DFT results

Compound & Case & Method & Remark & Log10 of an upper bound on the high-pressure rate constant in s⁻¹ (200 °C) & Log10 of an upper bound on the high-pressure rate constant in s⁻¹ (300 °C) & Log10 of an upper bound on the high-pressure rate constant in s⁻¹ (400 °C) \\
\hline
gas-phase reaction GeMe(NMe2)3 → GeMe(NMe2)2 + NMe2 & - & a collision-limit estimate on r2SCAN-D4//PBE0-D3(BJ) & not checked against measurements & -9.1 & -3.9 & -0.3 \\
gas-phase reaction TiF4(NCMe) → TiF4 + MeCN & NCMe: acetonitrile & a collision-limit estimate on ωB97M-V//PBE0-D3(BJ) & not checked against measurements & 11.5 & 12.4 & 13.1 \\
the gas-phase reaction Zr(iPr)4 → Zr(iPr)3 + iPr & - & a collision-limit estimate on ωB97M-V//PBE0-D3(BJ) & not checked against measurements & -10.6 & -5.3 & -1.6 \\
gas-phase reaction Mn(hfac)2 → Mn(hfac) + hfac & hfac: hexafluoroacetylacetonato & a collision-limit estimate on PBE0-D3(BJ) & not checked against measurements & -29.7 & -20.8 & -14.5 \\